Simulation summary

ordered Al0.625In0.375 in Amm2, #38
functional: rev-vdW-DF2
remark: doubtful: it includes the strain energy of another functional's geometry
formation energy: 0.2 eV atom⁻¹

Sc2ZrN3 in Immm, #71
functional: LAK
remark: doubtful: it includes the strain energy of another functional's geometry
formation energy: -2.0 eV atom⁻¹

In2Se5 in I4/m, #87
functional: PBEsol
formation energy: -0.3 eV atom⁻¹

Rb2Ba2BiSb in P-4m2
functional: r²SCAN+D3(BJ)-ATM
formation energy: -0.9 eV atom⁻¹

Mn3Mo in Immm, #71
functional: OFR2
formation energy: 0.1 eV atom⁻¹

AgGaSeTe in Cc, #9
functional: PBEsol+D3
formation energy: -0.3 eV atom⁻¹

V2Co in I4/mcm, #140
functional: HSE06
formation energy: 0.1 eV atom⁻¹

VRh2Ir in Ama2, #40
functional: HSE06
formation energy: -0.5 eV atom⁻¹